{"formula": "tetragonal AlPtPd₂", "sg": "#123", "xc": "MS-B86bl", "D(E) averaged from about 0.2 eV below to about 0.2 eV above EF [states/eV per atom]": 0.447, "mean Fermi speed [10⁵ m/s]": 7.065}
{"formula": "Hf2Rh", "sg": "I4/mcm", "xc": "rev-vdW-DF2", "D(E) averaged from about 0.2 eV below to about 0.2 eV above EF [states/eV per atom]": 1.164}
{"formula": "cubic Ni₃CrS₄", "sg": "#215", "xc": "optB88-vdW+SOC", "D(E) averaged from about 0.2 eV below to about 0.2 eV above EF [states/eV per atom]": 1.084}
{"formula": "tetragonal Ge₂SiC", "sg": "#115", "xc": "DFT-r2SCAN", "D(E) averaged from about 0.2 eV below to about 0.2 eV above EF [states/eV per atom]": 0.040}
{"formula": "rhombohedral AlB₃As₄", "sg": "#160", "case": "at 10 GPa", "xc": "AM05", "D(E) averaged from about 0.2 eV below to about 0.2 eV above EF [states/eV per atom]": 0.134}
{"formula": "Na3HgF6", "sg": "R3", "case": "at 8 GPa", "xc": "vdW-DF-cx", "remark": "doubtful: the average over energy may be far from the value at the Fermi level itself, and can even change the other way", "D(E) averaged from about 0.2 eV below to about 0.2 eV above EF [states/eV per atom]": 0.972}
{"formula": "tetragonal CdZnZrSc", "sg": "#139", "xc": "DFT-PBEsol", "D(E) averaged from about 0.2 eV below to about 0.2 eV above EF [states/eV per atom]": 0.988, "Hill-averaged shear modulus GH [GPa]": 35.43, "VRH-averaged elastic modulus E [GPa]": 94.35, "c11 [GPa]": 150.9, "c12 [GPa]": 40.54, "c13 [GPa]": 86.20}
{"formula": "C40 VSi2", "sg": "P6222", "case": "-2.4% uniaxial strain along [11-20]", "xc": "WC", "D(E) averaged from about 0.2 eV below to about 0.2 eV above EF [states/eV per atom]": 0.590}
{"formula": "Ti2TaPd3Ge3", "sg": "Amm2", "xc": "DFT-PBEsol", "D(E) averaged from about 0.2 eV below to about 0.2 eV above EF [states/eV per atom]": 0.504, "Hill-averaged shear modulus GH [GPa]": 81.21, "VRH-averaged elastic modulus E [GPa]": 212.1, "Poisson's ratio (Hill)": 0.306, "longitudinal acoustic velocity (polycrystalline average) [km/s]": 5.441, "speed of sound (shear waves, polycrystal) [km/s]": 2.879}
{"formula": "L10 PtPd", "sg": "P4/mmm", "xc": "DFT-PBEsol", "D(E) averaged from about 0.2 eV below to about 0.2 eV above EF [states/eV per atom]": 1.811, "mean Fermi speed [10⁵ m/s]": 3.455, "ħω_p (directional average) [eV]": 7.840, "Drude ħω_p (ab-plane component) [eV]": 7.962, "Drude plasma energy ħω_p along the c axis [eV]": 7.589, "mean ρ0 × λ over crystal directions [10⁻¹⁶ Ω m²]": 3.999}
{"formula": "PtPd5", "sg": "P-6m2", "case": "on the lattice of PtAg5", "xc": "rVV10", "D(E) averaged from about 0.2 eV below to about 0.2 eV above EF [states/eV per atom]": 2.845}
{"formula": "orthorhombic PtNb₄", "sg": "#69", "case": "on the lattice of Nb4Ni", "xc": "DFT-r2SCAN", "D(E) averaged from about 0.2 eV below to about 0.2 eV above EF [states/eV per atom]": 0.950}
{"formula": "cubic FeMn₂Si", "sg": "#216", "case": "on the lattice of Mn2FeGe", "xc": "DFT (LDA)", "remark": "doubtful", "D(E) averaged from about 0.2 eV below to about 0.2 eV above EF [states/eV per atom]": 0.511, "mean Fermi speed [10⁵ m/s]": 1.539, "electron spin polarization in an energy window around EF [%]": 81.29, "highest spin magnetic moment among all atomic sites [Bohr magnetons]": 2.678}
{"formula": "cubic SnZnCuRu", "sg": "#216", "xc": "WC", "D(E) averaged from about 0.2 eV below to about 0.2 eV above EF [states/eV per atom]": 0.526, "mean Fermi speed [10⁵ m/s]": 5.875}
{"formula": "HfPt2Au", "sg": "P4/mmm", "xc": "DFT-HSE06", "D(E) averaged from about 0.2 eV below to about 0.2 eV above EF [states/eV per atom]": 0.625, "mean Fermi speed [10⁵ m/s]": 3.408}
{"formula": "tetragonal ordered Rb₀.₅Na₀.₅InSi", "sg": "#99", "case": "on the lattice of KNaIn2Si2", "xc": "optB86b-vdW", "D(E) averaged from about 0.2 eV below to about 0.2 eV above EF [states/eV per atom]": 0.197}
{"formula": "tetragonal MoW₅", "sg": "#123", "xc": "DFT-HSE06", "D(E) averaged from about 0.2 eV below to about 0.2 eV above EF [states/eV per atom]": 0.398}
{"formula": "tetragonal CuMo₂", "sg": "#139", "xc": "HISS", "D(E) averaged from about 0.2 eV below to about 0.2 eV above EF [states/eV per atom]": 0.762, "mean Fermi speed [10⁵ m/s]": 3.910}
{"formula": "orthorhombic AlY₂Si₂", "sg": "#71", "case": "+0.5% biaxial strain in the (001) plane", "xc": "DFT-r2SCAN", "D(E) averaged from about 0.2 eV below to about 0.2 eV above EF [states/eV per atom]": 0.458, "elastic strain energy [meV/atom]": 0.564, "avg. in-plane stress (+ = tension) [GPa]": 0.892}
{"formula": "tetragonal Cd₃Zr₂", "sg": "#129", "xc": "DFT-HSE06", "remark": "doubtful", "D(E) averaged from about 0.2 eV below to about 0.2 eV above EF [states/eV per atom]": 0.552}
{"formula": "rhombohedral Zn₃PbS₂Te₂", "sg": "#160", "xc": "DFT-PBEsol", "D(E) averaged from about 0.2 eV below to about 0.2 eV above EF [states/eV per atom]": 0.230}
{"formula": "tetragonal Rh₃RuMo₂Si₂", "sg": "#107", "case": "-1.6% uniaxial strain along [110]", "xc": "DFT (LDA)", "D(E) averaged from about 0.2 eV below to about 0.2 eV above EF [states/eV per atom]": 0.457}
{"formula": "trigonal NiRuCaO₆", "sg": "#149", "xc": "DFT-HSE06", "remark": "doubtful: the run may have ended in a false, metastable or unconverged electronic or spin state", "D(E) averaged from about 0.2 eV below to about 0.2 eV above EF [states/eV per atom]": 0.210}
{"formula": "Mn2CoSn", "sg": "F-43m", "case": "+2% biaxial strain in the (111) plane, other dimensions held", "xc": "AM05", "D(E) averaged from about 0.2 eV below to about 0.2 eV above EF [states/eV per atom]": 1.187, "mean Fermi speed [10⁵ m/s]": 2.256}